| crystal | space group | system | experiment | functional | result |
|---|---|---|---|---|---|
| rhombohedral Cs4MgBi2 | No. 166 | - | - | r2SCAN | volume 60 Å³/atom |
| HfTiN2 | P63/mmc | - | - | PBEsol | formation enthalpy -1.9 eV per atom |
| Na2LiCa3Mg3Sb2PTe3 | P31m | - | - | r2SCAN | volume 28 Å³/atom |
| monoclinic ZnIn2SeS3 | No. 10 | - | - | r²SCAN+rVV10 | K0 45 GPa |
| rhombohedral CaZn2Ti2Ta2O12 | No. 148 | - | - | HSE06 | static dielectric constant κ 22 |
| orthorhombic ZnBeTe2 | No. 29 | - | - | r2SCAN | formation enthalpy -0.5 eV per atom |
| Ba2InVO6 | P4mm | - | - | HSE06 | calculated minimum direct energy gap 3.36 eV; calculated band gap including spin-orbit coupling 3.32 eV |
| KCoPt2O6 | P-31m | - | - | r²SCAN+U | K0 67 GPa |
| monoclinic LiNiO2 | No. 14 | - | - | r²SCAN+U | volume 8 Å³/atom |
| triclinic Ca9Sn3Si4O16I8 | No. 1 | - | - | r²SCAN+rVV10 | max. AOFM for longitudinal acoustic waves 95.19 10⁻¹⁵ s³/kg; highest value of the Brillouin figure n⁷p²/(ρv) 1020 10⁻⁹ m² s/kg; orientation-averaged dn/dp 40.38 10⁻³ per GPa; highest photoelastic stress coefficient 46.04 per TPa |
| α-AlF3 | No. 167 | - | refractive index 1.376 | r²SCAN, of the electrons alone, at long wavelengths | n 1.389; birefringence δ 0.001 |
| Sr2PdO3 | Immm | - | - | HSE06 | calculated VBM–CBM gap 2.0 eV |
| MgAlSbTe | R3m | temperature: 300 | - | Boltzmann equation in PET-MAD, on a structure that the potential relaxed and DFT didn't | mean lattice thermal conductivity κL at 300 K (BTE, machine learning potential) 18.70 W/mK; MLIP-BTE lattice thermal conductivity κL in the best-conducting direction at 300 K 20.82 W/mK; phonon thermal conductivity κph in the direction where it is lowest, from the Boltzmann equation with an ML potential at 300 K 14.47 W/mK; highest-to-lowest directional ratio of lattice thermal conductivity κl at 300 K obtained by solving the BTE with a machine learning potential (MLP) 1.44; average isotopically pure lattice thermal conductivity at 300 K (BTE, machine-learning potential) 19.73 W/mK; mean relative phonon linewidth at 300 K (BTE, machine-learning potential) 0.45 % |
| monoclinic BaTi6O13 | No. 12 | - | - | r²SCANh | calculated minimum direct energy gap 4.26 eV; calculated density 4.05 g/cm3 |
| FeCo14Ge | P4/mmm | - | - | r2SCAN | calculated density 8.95 g/cm3; energy above the lowest-energy combination of other phases 67 meV atom⁻¹; E_coh 4.65 eV per atom; DOS at the Fermi level 0.67 per eV per atom |
| trigonal Ta4Be2C5 | No. 164 | - | - | r2SCAN | charge-current spin polarization Pj (majority spin positive) 0.00 %; minimum directional plasma frequency 1.80 eV; largest principal plasma frequency 5.59 eV; ρλ product 15.3 10⁻¹⁶ Ω m²; ρ × λ (best axis) 11.0 10⁻¹⁶ Ω m²; product of bulk resistivity and mean free path along the least favourable axis 66.0 10⁻¹⁶ Ω m² |